First-principles data

an O vacancy with added H near the interface of amorphous HfO2 on amorphous InGaZnO4, 1.1 Å into the amorphous HfO2 from interface 1; r²SCAN (remark: one site in one model; shallow levels aren't counted; the passivant doesn't stay bonded at the defect; a nearby site is lower; a lower state of another sort isn't counted; includes a wider rearrangement of the stack); most stable charge state over the full EF range of the a-InGaZnO4 bandgap: 3 e
V_O–2F complex near the interface of a-Al2O3 on a-InGaZnO4, 1.5 Å into the amorphous InGaZnO4 from interface 1; HISS (remark: one site in one model; shallow levels aren't counted); most stable charge state over the full EF range of the a-InGaZnO4 bandgap: 0.00 e
an O vacancy with added H and F near the interface of amorphous SiO2 on amorphous InGaZnO4 (model 2), 1.2 Å into the amorphous InGaZnO4 from interface 1; HSE (remark: one site in one model; shallow levels aren't counted); most stable charge state over the full EF range of the a-InGaZnO4 bandgap: 2 e